Simulation summary

Calculations on Hf2N3Si2Zr3 [Immm] with PET-MAD-S 1.6 (machine-learned potential) yield a highest zone-centre vibration of the computed cell of 494.1 cm⁻¹. With DFT-PBE, we obtain for magnesium metastannate [R32] a highest zone-centre vibration of the computed cell of 615.8 cm⁻¹. With MACE-MPA-0 (machine-learned potential), we obtain for ordered CuTe0.5Se0.5 [P3m1] a highest zone-centre vibration of the computed cell of 200.2 cm⁻¹. Calculations on t-hafnia with DFT-r2SCAN yield a highest zone-centre vibration of the computed cell of 721.5 cm⁻¹. Calculations on a sheet of B4NP3 with DFT-PBE yield a highest zone-centre vibration of the computed cell of 1090 cm⁻¹. Calculations on aluminum antimonide [F-43m] with DFT-PBEsol yield a highest zone-centre vibration of the computed cell of 336.0 cm⁻¹. Calculations on ordered CdTe0.25Se0.75 [P-43m] with DFT-PBE yield a highest zone-centre vibration of the computed cell of 163.8 cm⁻¹ and an energy of mixing from CdSe and CdTe in the F-43m structure of 10.84 meV/atom. Calculations on CLaRe2Si [Cmcm] with PET-OMat-S (machine-learned potential) yield a highest zone-centre vibration of the computed cell of 775.6 cm⁻¹. Calculations on lonsdaleite-type tin with GFN1-xTB (tight binding) yield a highest zone-centre vibration of the computed cell of 224.4 cm⁻¹. Calculations on Si3Ge [P-4m2] with CHGNet 0.3.0 (machine-learned potential) yield a highest zone-centre vibration of the computed cell of 304.6 cm⁻¹ and an energy of mixing from Ge and Si in the Fd-3m structure of -20.43 meV/atom. Calculations on AgBr5ClCs2In [I4mm] with DFT-PBEsol yield a highest zone-centre vibration of the computed cell of 223.4 cm⁻¹. With MACE-MPA-0 (machine-learned potential), we obtain for ordered BaZn0.5Cd0.5OSe [Pm] a highest zone-centre vibration of the computed cell of 514.6 cm⁻¹. Calculations on CrMoO12W2 [P4] with SevenNet-l3i5 (machine-learned potential) yield a highest zone-centre vibration of the computed cell of 1056 cm⁻¹. With SevenNet-l3i5 (machine-learned potential), we obtain for As4Cu3NiSr2 [C222] a highest zone-centre vibration of the computed cell of 175.0 cm⁻¹ and an energy of mixing from SrNi2As2 and SrCu2As2 in the I4/mmm structure of 9.545 meV/atom. Calculations on LuNi2Sb2Y [P-4m2] with DFT-PBEsol yield a highest zone-centre vibration of the computed cell of 217.5 cm⁻¹ and an energy of mixing from LuNiSb and YNiSb in the F-43m structure of 2.53 meV/atom. Calculations on BN2Sc [Pmc21] with MACE-MPA-0 (machine-learned potential) yield a highest zone-centre vibration of the computed cell of 980.0 cm⁻¹. With MACE-MPA-0 (machine-learned potential), we obtain for Cu4OS [P-43m] a highest zone-centre vibration of the computed cell of 461.1 cm⁻¹. Calculations on CuAu-ordered In0.5Ga0.5Sb with DFT-r2SCAN yield a highest zone-centre vibration of the computed cell of 200.0 cm⁻¹ and an energy of mixing from InSb and GaSb in the F-43m structure of 18.83 meV/atom. Calculations on ordered InAl0.5Ga0.5O3 [R3] with DFT-r2SCAN yield a highest zone-centre vibration of the computed cell of 677.0 cm⁻¹ and an energy of mixing from InGaO3 and InAlO3 in the R3c structure of 3.415 meV/atom. Calculations on zinc blende Si0.5Ge0.5 [F-43m] with DFT-r2SCAN yield a highest zone-centre vibration of the computed cell of 417.6 cm⁻¹. Calculations on ordered SiTe0.5S1.5 [C2] with DFT-PBEsol yield a highest zone-centre vibration of the computed cell of 519.9 cm⁻¹ and an energy of mixing from SiS2 and SiTe2 in the I-42d structure of 26.91 meV/atom. Calculations on CsNaSe [F-43m] with r2SCAN+D3(BJ) yield a highest zone-centre vibration of the computed cell of 122.3 cm⁻¹. Calculations on ordered Si0.875Ge0.125 [P-43m] with Tersoff (force field) yield a highest zone-centre vibration of the computed cell of 527.4 cm⁻¹ and an energy of mixing from Si and Ge in the Fd-3m structure of 3.062 meV/atom. With PET-OMAD-S (machine-learned potential), we obtain for Ag3Au2In4Sn [Amm2] a highest zone-centre vibration of the computed cell of 132.0 cm⁻¹.